DFT results

amorphous InGaZnO4 (cooled at 270 K/ps), Zn atom (neighbours O at 1.94, 2.02, 2.05, 2.15 and 2.19 Å; nearest metal Ga at 2.75 Å), defect-free, quenched sample 8 by r2SCAN ΔSCF (remark: not checked against measurements; a learned potential made the glass) -> ΔBE(Zn 2p) relative to the Zn mean in the defect-free film -0.24 eV